Computed values

Within r²SCAN, Mn5Ga3 (Cmmm) is found to have a lowest antisite pair formation energy of 0.05 eV.
AgIn$_2$MgO$_{12}$V$_3$ (C2/c) (elements: metals) was studied in GGA-PBEsol, where its lowest antisite pair formation energy equals -0.02 eV.
TiFeSi (Pnma) (elements: metals) was studied in r²SCAN, where its lowest antisite pair formation energy equals 2.03 eV.
AlPaPt (F-43m) (elements: metals) was studied in r²SCAN, where its lowest antisite pair formation energy equals 1.86 eV.
BaAl2C2 (I4/mmm) (elements: metals) was studied in r²SCAN (remark: another defect is cheaper), where its lowest antisite pair formation energy equals 8.56 eV.
CsLaTe$_4$ (P4/nbm) (elements: metals) was studied in r2SCAN+rVV10, where its lowest antisite pair formation energy equals 2.86 eV.
BaGe$_3$Mg$_5$ (Pnma) was studied in r²SCAN, where its lowest antisite pair formation energy equals 2.24 eV.
Within r²SCAN, LiSrAs (P63/mmc) (elements: metals) is found to have a lowest antisite pair formation energy of 1.74 eV.
Within r²SCAN, RbAg2AsS4 (I-42m, tetragonal) (elements: metals) is found to have a lowest antisite pair formation energy of 1.09 eV.
Within r²SCAN, CsCl-type rhodium aluminide (elements: metals) is found to have a lowest antisite pair formation energy of 4.33 eV.
Sc2OsSi (F-43m) (elements: metals) was studied in r2SCAN+rVV10, where its lowest antisite pair formation energy equals -0.31 eV.
Within r²SCAN, PtSnTh (F-43m) (elements: metals) (remark: another defect is cheaper) is found to have a lowest antisite pair formation energy of 4.12 eV.
As$_3$Se$_6$Y$_7$ (P-31m) (elements: metals) was studied in r²SCAN (remark: another defect is cheaper), where its lowest antisite pair formation energy equals 11.18 eV.
RbCuHfSeS2 (Cmcm) (elements: metals) was studied in r²SCAN, where its lowest antisite pair formation energy equals 2.28 eV.
Within r²SCAN, N$_6$Ta$_3$Zr (P2$_1$/m) is found to have a lowest antisite pair formation energy of 0.63 eV.
NbNi$_2$Te$_3$ (P2$_1$/m) was studied in r2SCAN+rVV10 (remark: another defect is cheaper), where its lowest antisite pair formation energy equals 1.78 eV.
Within r2SCAN+U, nickel pyrovanadate (Ni$_2$V$_2$O$_7$) (P2$_1$/c) is found to have a lowest antisite pair formation energy of 2.78 eV.
Within r²SCAN, YMg2Au (Cmcm) is found to have a lowest antisite pair formation energy of 1.05 eV.
Within r2SCAN+rVV10, beta-gallium telluride (elements: metals) is found to have a lowest antisite pair formation energy of 3.11 eV.
Os3As2S4 (P21/c) was studied in r²SCAN, where its lowest antisite pair formation energy equals 5.60 eV.
Within r²SCAN, AcAl$_4$ (P-6m2) is found to have a lowest antisite pair formation energy of 4.35 eV.
L10 iron platinum (P4/mmm) (elements: metals) was studied in r²SCAN, where its lowest antisite pair formation energy equals 0.88 eV.
Within r²SCAN, Cu$_7$La$_6$Sb$_8$ (R3) (elements: metals) is found to have a lowest antisite pair formation energy of 1.58 eV.
Ag3TaTe4 (P-43m) (elements: metals) was studied in r²SCAN (remark: another defect is cheaper), where its lowest antisite pair formation energy equals 2.65 eV.